Computed values

formula	system	method	remark	Li 1s BE shift referenced to the lithium-on-aluminum defect with charge -2 [eV]	initial-state component of the Li 1s XPS chemical shift, referenced to lithium substituting for aluminum in the -2 charge state [eV]	Li 1s XPS shift due to final-state effects (referenced to lithium substituting for aluminum in the -2 charge state) [eV]
AlN (aluminum nitride)	sulfur on the nitrogen site neighboring lithium on the aluminum site, charge -1, atom: Li with 3 N at 1.96 to 1.98 Å and 1 S at 2.18 Å, part of the defect	r²SCAN ΔSCF	such values missed their lab check, which had only other elements	0.51	0.72	-0.21